First-principles data

| crystal | symmetry | system | functional | a-axis lattice thermal conductivity of a single 100 nm grain [W/m·K] | intragranular κ_lat along the b axis (grain size 100 nm) [W/m·K] | c-axis lattice thermal conductivity of a single 100 nm grain [W/m·K] |
|---|---|---|---|---|---|---|
| Y3VO5(OH)3 | P21/m, No. 11 | T = 300 K | r2SCAN+U | 3.4 | 2.4 | 2.8 |
| CuZn(OH)3Cl | P21/m, No. 11 | T = 300 K | r2SCAN+rVV10 | 3.4 | 4.2 | 1.2 |